r²SCAN+rVV10 gives FeB(001) (Pnma)/ZnGeAs2(100) (I-42d) (remark: this method failed a lab check: work of separation) a W_sep of 1.94 J m⁻².